r2SCAN meta-GGA predicts that ThRhP (space group #109) (element: Rh) has an average screening contribution to the Rh 3d5/2 shift of 0.41 eV.